Simulation summary

orthorhombic SrMg2MnSe4 [Cmcm, no. 63] was studied in r2SCAN shifted to the HSE06 gap, where its na(589 nm) equals 2.56, its RI at 589 nm (along b) equals 2.53 and its real part of the refractive index for E ∥ c at 589 nm equals 2.55.
Within r2SCAN+rVV10 shifted to the HSE06 gap, trigonal NaMgNpBr6 [P-31c, no. 163] is found to have a no(589 nm) of 1.83 and a real part of the refractive index for E ∥ c at 589 nm of 1.78.